CaMg5Se6 (C2/m, #12); r2SCAN meta-GGA; minimum distance from Mg to its nearest neighbors 2.671 Å; d_max from Mg to its first coordination shell 2.799 Å